Computed values

interstitial H near the interface of SiO2 on the polar faces of 4H-SiC, 2.0 Å into the amorphous SiO2 from interface 2, the C face, (000-1), of 4H-SiC against SiO2, bonded to 1 O at charge +1, bonded to 1 C at charge -1; hybrid DFT (HSE06) (remark: one site in one model; a metastable level; the H stays a proton, with its electrons on the stack's own atoms; its depth differs with its charge; this method missed its lab check); 0/-1 CTL referenced to the 4H-SiC VBM 1.33 eV; EC − ε(0/-1) of 4H-SiC 1.81 eV; (0/-1) charge transition level above the a-SiO₂ VBM 3.60 eV; depth of the (0/-1) defect level below the conduction band edge of amorphous SiO₂ 3.87 eV